We ran HSE06+D3 on Zr₂SOH₂Br₂ (space group Pm) (+3.6% shear strain between [100] and [010]) and found that its photon energy at which the absorption coefficient reaches 10 μm⁻¹ is 3.652 eV, its reflectance (589 nm) is 18.09 %, its real part of the complex refractive index at 589 nm is 2.480, its k (589 nm) is 0.000, its real part of the complex refractive index at 193 nm is 2.577 and its k (193 nm) is 1.537.
We ran HISS on NbMnIn (space group P6₃/mmc) (remark: doubtful) and found that its spin polarization near E_F is 6.58 %.
We ran BEEF-vdW on Ti₂Cu₃Ga (space group Cmmm) and found that its density of states within about 0.2 eV of the Fermi energy is 0.920 states/eV per atom, its spin polarization near E_F is 9.75 % and its maximum local spin moment is 0.743 Bohr magnetons.
When gamma-selenious anhydride (+1.8% shear strain between [001] and [100]) is calculated with r2SCAN+D3(BJ), the mean nearest-neighbor separation is 1.691 Å, the minimum first-shell coordination distance d_min of O is 1.631 Å and the d_max from O to its first coordination shell is 1.814 Å.
When TaIrCo4 (space group F-43m) is calculated with LDA (remark: doubtful), the K_u is 0.000 MJ/m³, the orbital part of the moment on the most strongly magnetic element is 0.039 Bohr magnetons, the ν_H is 0.301, the longitudinal wave velocity of the polycrystalline aggregate is 5.630 km s⁻¹, the transverse sound velocity v_t of the polycrystalline aggregate is 3.004 km s⁻¹ and the θ_D from elastic constants is 443.0 K.
When Sr₂Ca₂SbBiO (space group I4mm) is calculated with SevenNet-0+D3(BJ) (machine-learned potential), the lowest optical-branch frequency at the BZ center (negative for an imaginary mode) is 51.81 1/cm.
We ran HSE06 on ScCu₅Sb (space group P4/mmm) and found that its volume per atom is 16.2 Å3/atom.
We ran SOGGA on MgCdTe₂ (space group Amm2) (+1% uniaxial strain along [010]) and found that its photon energy at which the absorption coefficient reaches 10 μm⁻¹ is 2.501 eV, its reflectance (589 nm) is 27.43 %, its real part of the complex refractive index at 589 nm is 3.188, its k (589 nm) is 0.183, its real part of the complex refractive index at 193 nm is 1.131 and its k (193 nm) is 2.452.
When Cd6InSb (space group I4/mmm) (on the lattice of Au6InSb) is calculated with SevenNet-0 (machine-learned potential), the C11 is 152.2 GPa, the C12 is 86.28 GPa, the C13 is 123.4 GPa, the C33 is 270.2 GPa and the C44 is 2.92 GPa.
We ran rev-vdW-DF2 on W2CrTe4Se2 (space group P3m1) (no spin) and found that its density of states within about 0.4 eV of the Fermi energy is 0.426 states/eV per atom.
When TlCoF₆ (space group R3̄) is calculated with LDA (remark: doubtful: it includes the strain energy of another functional's geometry), the ΔE_f is -1.94 eV per atom.
We ran mBEEF on LaCu₆As₂ (space group P4/mmm) (remark: doubtful: it includes the strain energy of another functional's geometry) and found that its ΔE_f is -0.39 eV per atom.